Computed values

MoN2W (Pmm2), -2% biaxial strain in the (100) plane | GGA-PBE | volume 10 Å³/atom
SnC11 (P-6m2) | rev-vdW-DF2 | near-Fermi-level density of states (DOS, window half-width ≈ 0.4 eV) 0.077 states/eV per atom
HfO8TiZr2 (I-4) | WC (remark: doubtful: it includes the strain energy of another functional's geometry) | ΔE_f -3.5 eV atom⁻¹
zinc-blende CdTe (F-43m) | r²SCAN | electron effective mass 0.09 mₑ [experiment: electron mass 0.096 m_e (298 K, density-of-states)]
Ti2Nb2Co5Ni (P4/mmm) | LDA (remark: doubtful: it includes the strain energy of another functional's geometry) | ΔE_f -0.2 eV atom⁻¹
MnZn3 (P4/mmm), +0.8% biaxial strain in the (001) plane | LDA | net magnetic moment μ 0.0 Bohr magnetons per atom
AlV (P-6m2), +3% biaxial strain in the (0001) plane | PET-OMat-S (machine-learned potential) | lowest q = 0 optical phonon frequency ν_opt (minus sign if imaginary) 191.4 cm-1
As3Ga4P (Amm2) | GFN1-xTB (tight binding) | bulk modulus B_0 60 GPa